First-principles data

At the r2SCAN-D4//ωB97X-D3(BJ) level, the gas-phase dissociative ionization e⁻ + HfCp2H2 → HfCp2H + H⁺ + 2 e⁻ (remark: not checked against measurements) shows a thermochemical threshold E<sub>th</sub>(0 K) of 16.65 eV.

At the HISS level, an Al<sub>Si</sub> center in β-silicon nitride (net spin 1 μB at charge 0 and 0 μB at charge -1) (remark: this method missed its lab check) shows an acceptor level (0/-) above E<sub>v</sub> of 1.02 eV and an acceptor level (0/-) below E<sub>c</sub> of 5.61 eV.

According to B2GP-PLYP-D3(BJ)//ωB97X-D3(BJ), the gas-phase dissociative electron attachment e⁻ + MoCl4(NMe2) → MoCl3(NMe2)⁻ + Cl (remark: not checked against measurements; spin-contaminated) has a thermochemical threshold E<sub>th</sub>(0 K) of 0.28 eV.

According to optB88-vdW//rev-vdW-DF2, the decomposition AlH<sub>2</sub>(CH<sub>3</sub>)* → AlH(CH<sub>3</sub>)* + H* over Al-terminated γ-TiAl(110) (remark: the same calculation in rev-vdW-DF2 missed its lab check) has a forward activation barrier from the adsorbed reactant of 0.01 eV and a transition-state energy relative to the gas-phase reactant of -1.93 eV.

According to scalar-relativistic r2SCAN, an isolated Pd⁰–Tl⁰ atom pair (lowest electronic state found, relative to the separate atoms) (remark: not checked against measurements) has an E<sub>int</sub> at R = 0.9 Å of 484.6 eV and an E<sub>int</sub> at R = 1 Å of 307.7 eV.

According to HSE06 on r2SCAN+rVV10 geometries, layered hexagonal (held flat) AlN with Ca on 4.17% of the cation sites and Hf on 4.17% of the cation sites (stress-free, one quasi-random Al44Ca2Hf2N48 cell) (remark: not checked against measurements) has a VBM position with the wurtzite VBM as zero, anion-aligned of 0.82 eV and a LUMO level relative to the wurtzite phase's LUMO, aligned at the anions of 0.04 eV.

According to harmonic transition-state theory on rev-vdW-DF2, the reaction Ru(CH3)Cl3* → RuCl3* + CH3* on Ru(0001) (remark: this method missed its lab check on barriers; further bonds break past the saddle) has a log₁₀ of the forward rate constant k<sub>f</sub> (s⁻¹) at 200 °C of 8.7, a log₁₀ of the forward rate constant k<sub>f</sub> (s⁻¹) at 300 °C of 9.5, a log₁₀ of the forward rate constant k<sub>f</sub> (s⁻¹) at 400 °C of 10.1 and a log10 of the backward rate constant in site⁻¹ s⁻¹ at 300 °C and unit coverages of 8.7.

According to ωB97M-V//ωB97X-D3(BJ), the gas-phase dissociative ionization e⁻ + LaCl2(NHMe) → LaCl(NHMe)⁺ + Cl + 2 e⁻ (remark: not checked against measurements) has a thermochemical threshold E<sub>th</sub>(0 K) of 10.69 eV.

At the PBEsol level, a Si<sub>i</sub> center in hexagonal lanthanum oxide (in the lowest form on its migration path) (remark: a rival form or path lies close; not checked against measurements) shows a lowest eigenvalue of the elastic dipole tensor in charge state 0 (positive for lattice expansion) of 15.0 eV, an intermediate eigenvalue of the elastic dipole tensor in charge state 0 (positive for lattice expansion) of 18.2 eV and a largest eigenvalue of the defect force-dipole tensor at charge 0 (positive when the defect expands the lattice) of 24.7 eV.

At the detailed balance with unit sticking on optB88-vdW//rev-vdW-DF2 level, CH<sub>3</sub>OH on Mo(111) (remark: the same calculation in rev-vdW-DF2 missed its lab check on binding energies) shows a log10 of the desorption rate constant in s⁻¹ at 200 °C of 6.6, a log10 of the desorption rate constant in s⁻¹ at 300 °C of 8.2 and a log10 of the desorption rate constant in s⁻¹ at 400 °C of 9.2.

At the r2SCAN+rVV10 on r2SCAN geometries level, interstitial Cu in Si-rich a-SiN:H (13 at.% H) (charge 0, mean over cells' lowest sites) (remark: not checked against measurements; the glass is a bond-switching model; the guest binds to a flaw of the glass in some cells) shows a heat of solution relative to bulk Cu of 1.74 eV and a solution energy referenced to the isolated Cu atom of -2.40 eV.

According to scalar-relativistic r2SCAN, an isolated Ag⁰–Ta⁰ atom pair (lowest electronic state found) has a highest occupied orbital eigenvalue ε<sub>H</sub> at 0.9 Å of -4.44 eV, a highest occupied orbital eigenvalue ε<sub>H</sub> at 1 Å of -4.56 eV, a highest occupied orbital eigenvalue ε<sub>H</sub> at 1.1 Å of -4.41 eV, a highest occupied orbital eigenvalue ε<sub>H</sub> at 1.2 Å of -4.45 eV, a highest occupied orbital eigenvalue ε<sub>H</sub> at 1.3 Å of -4.18 eV and a highest occupied orbital eigenvalue ε<sub>H</sub> at 1.4 Å of -3.95 eV.

At the ωB97M-V//ωB97X-D3(BJ) level, gaseous Sb(vinyl) (name: vinylantimony) shows a ground-state multiplicity of 3.

According to HSE06, Sn on Ge's site in diamond-cubic Ge (space group Fd-3m) (neutral) has a Sn self-force constant (same in all directions) of 12.0 eV/Å².

According to HSE06 on r2SCAN+rVV10 geometries, a perovskite (CaTiO<sub>3</sub>)_8 cell with Ga occupying 1 and Nb occupying 1 of the Ti positions (lowest arrangement found, stress-free, space group P1) (remark: not checked against measurements) has a theoretical band gap of 3.88 eV.

According to harmonic transition-state theory on r2SCAN+rVV10//rev-vdW-DF2, the reaction SiH4* + Cl* → SiH3* + HCl* on Si-terminated C54-TiSi2(111) precovered with 10.3 Cl per nm² (1.36 nm² cell) (remark: the same calculation in rev-vdW-DF2 missed its lab check on clean surfaces' barriers; the surface itself rearranges; the layer rearranges into a lower form than its reference; an adsorbed state may be short-lived; the layer has a lower arrangement that the search missed; the layer rearranges into a higher form than its reference, and a lower one may exist; may include a further rebuilding of the surface; a lower path may have been missed; only an estimate, as no saddle converged) has a log10 of the backward rate constant in site⁻¹ s⁻¹ at 300 °C and unit coverages of -2.2.

At the LDA level, orthorhombic (oIII, Pca2_1) Hf<sub>0.75</sub>Zr<sub>0.25</sub>O<sub>2</sub> with 3.12% of its oxygen sites left vacant without charge compensation (stress-free, one quasi-random Hf24Zr8O62 cell, uniform polarization reversal through the tetragonal structure) (remark: not checked against measurements) shows a ferroelectric switching barrier of 65.2 meV per formula unit, an energy of the switched state relative to the initial state, with the dopant sites unchanged of 0.4 meV per formula unit and a half of the polarisation reversal 2P_s along the c-axis of 58.4 μC cm⁻².

At the r2SCAN+rVV10//rev-vdW-DF2 level, splitting of chemisorbed AlH<sub>3</sub>I into adsorbed AlH<sub>2</sub>I and a hydrogen adatom on Al-terminated θ-CuAl<sub>2</sub>(001) (remark: the same calculation in rev-vdW-DF2 missed its lab check) shows a forward activation barrier from the adsorbed reactant of 0.68 eV.

At the RPBE at r2SCAN's lattice level, the N<sub>O</sub>–Ge<sub>Y</sub> center in cubic yttrium oxide (charge +4, C1 symmetry, local vibrational mode: the 2nd highest of 4 found about its light atoms, an asymmetric O-N-O stretch) (remark: its lab check passed, but had no case like this) shows a harm. freq. of 667 cm^-1.

At the r2SCAN+rVV10 level, the reaction SiH2Cl2(g) → SiH2Cl* + Cl* (dissociative adsorption) at the two atoms of one dimer (bare Si and bare Si) on Si(001)-(2×1) with spectator H adatoms and a single As atom in the closest equivalent top-layer site without a direct bond to the reaction site (no H on As, 2.36 nm² cell) shows a ΔE<sub>ZPE</sub> of the intrinsic activation barrier (adsorbed state → TS) of -0.01 eV, a ZPE(TS) − ZPE(separated reactants) of 0.00 eV, a ΔZPE_ads before reaction of 0.01 eV and a ZPE contribution to the overall reaction energy, from the separated reactants to the product of 0.02 eV.

According to ωB97M-V//ωB97X-D3(BJ), the pre-reaction complex of the gas-phase reaction MoOF<sub>4</sub> + Si(OH)<sub>2</sub>(OSiH<sub>3</sub>)<sub>2</sub> → Mo(OSi(OH)(OSiH<sub>3</sub>)<sub>2</sub>)(OH)F<sub>4</sub> (singlet; second reactant: a molecular model of a geminal silanol; surface modeled: silica) (remark: not checked against measurements) has an enthalpy relative to the separated reactants at 298 K of -36.8 kJ mol⁻¹.

According to transition-state theory on ωB97M-V//r2SCAN+rVV10, the reaction O-H* + WF6 → O-WF5* + HF on amorphous Al2O3 with 7.2 OH per nm² (1.11 nm² cell, gas at 10 Pa) (remark: r2SCAN+rVV10 missed its lab check on sticking probabilities; a higher saddle may lie on the way; one patch of a glass that a learned potential made; other bonds change too; the slab has a lower form) has a log k<sub>b</sub> (base 10, backward reaction, s⁻¹) at 250 °C of 8.4 and a log10 of the reactive sticking probability at 250 °C of -0.1.

At the B2GP-PLYP-D3(BJ)//ωB97X-D3(BJ) level, the gas-phase ion-pair formation e⁻ + BH(NEtMe) → B(NEtMe)⁺ + H⁻ + e⁻ (remark: not checked against measurements) shows a thermochemical threshold E<sub>th</sub>(0 K) of 10.46 eV.

At the ωB97M-V without VV10//ωB97X-D3(BJ) level, gaseous BMe2(OMe) (name: methoxydimethylborane) shows a dipole moment of 1.36 D.

At the HSE06 on r2SCAN geometries level, a Ga atom (bonded to 4 O; 2.60 Å from the defect) at interstitial H (charge -1; as a hydroxyl; nearest metals Zn at 2.4 Å, Ga at 2.6 Å, In at 2.6 Å, In at 2.7 Å and Ga at 2.9 Å) in low-density amorphous InGaZnO<sub>4</sub> (5.24 g/cm³) (remark: such values missed their lab check; a learned potential made the glass; metals trap two of the electrons, and in HSE06 such forms are almost never as stable as charge +1; the sign means little, as η is near 1) shows a ⁷¹Ga QCC (C_Q) of 11.4 MHz.

At the PBE0-D3(BJ)/SMD//B3LYP-D4 level, HF-induced Ge–H bond breaking in the SiGe model cluster GeH(SiH<sub>3</sub>)<sub>2</sub>–H in water (3 further explicit waters, etchant at 1 mol/L, direct path with no adduct) (remark: this method missed its lab check; the change with temperature is unreliable; ωB97M-V's barriers for Ge and SiGe are far above those from measured etch rates) shows a log10 of the per-bond transition state theory rate in s⁻¹ at 80 °C in 1 M etchant of -9.8.

At the PBEsol level, BaTiO<sub>3</sub> crystallized in a perovskite lattice ((001) film clamped to the lattice of SrRuO3, space group P4mm, pseudocubic axes a ≤ b, single domain at 0 K and fixed strain) (remark: the same calculation in r2SCAN+rVV10 missed its lab check; the cell is polar, so this may be a frozen ferroelectric's response; r2SCAN+rVV10 missed a lab check of how strain shifts anatase's soft mode) shows an electric-field-induced polarisation at 1 MV/cm along the softer of the two film-normal directions of 1.92 μC cm⁻² and a stored energy density at an out-of-plane field of 1 MV/cm in the softer direction of 0.95 J/cm³.

According to r²SCAN, cubic TiN (titanium nitride) (space group Fm-3m, cubic) (in hydrostatic tension) (remark: run without spin, though a magnetic state lies lower at the highest stress; past the first instability in r2SCAN) has a strain energy at 6% mean linear strain of 235.9 meV per atom, a strain energy at 8% mean linear strain of 394.4 meV per atom, a strain energy at 10% mean linear strain of 580.5 meV per atom, a strain energy at 12% mean linear strain of 788.4 meV per atom, a strain energy at 14% mean linear strain of 1013.1 meV per atom and a strain energy at 16% mean linear strain of 1250.3 meV per atom.

At the PBEsol on r2SCAN geometries level, Zn interstitial in a-InGaZnO<sub>4</sub> (Fermi level at mid-gap) (remark: not checked against measurements; a learned potential made the glass) shows a ground-state charge state of 2 e.

According to TASK on r2SCAN+rVV10 geometries, a shorted capacitor of polar (Pca21) HfO2 (001) between W-ended WN(0001) electrodes (8 cation planes thick, NiAs-type WN strained to fit the film, abrupt single-domain model, polarization counted from cubic fluorite) (remark: the same calculation in r2SCAN+rVV10 missed its lab check; the electrode is strained by up to 6.7%; includes any change in the interface's bonding) has a ferroelectric modulation of the electron barrier height (polarisation away from minus towards the electrode) of -0.47 eV.

According to B2GP-PLYP-D3(BJ)//ωB97X-D3(BJ), H⁻ production by DEA to gas-phase SnH<sub>2</sub>(SiH<sub>3</sub>) with SnH(SiH<sub>3</sub>) as the neutral fragment (remark: not checked against measurements) has a thermochemical threshold E<sub>th</sub>(0 K) of 1.54 eV.

According to r²SCAN, an In atom (bonded to 5 O; 2.63 Å from the defect) at interstitial H (charge +1; as a hydroxyl; nearest metals In at 2.6 Å, In at 2.6 Å, In at 2.7 Å, Ga at 2.8 Å and In at 3.0 Å) in amorphous indium gallium zinc oxide with an atomic ratio of In:Ga:Zn = 4:2:3 (remark: not checked against measurements; a learned potential made the glass; without the cell's charged background, about 0.2 eV higher per unit of positive charge; with the core hole its sign may differ) has an initial-state In 1s core-level binding energy shift relative to the In average in the defect-free film of 0.01 eV and an In 1s BE shift (initial state only, same atom, defective minus pristine) of 0.33 eV.